Computed values

CsTiSeS<sub>2</sub> (space group P-1, no. 2), (110) surface, 13.7-Å-thick slab | GGA-PBEsol | computed smallest direct gap: 0.394 eV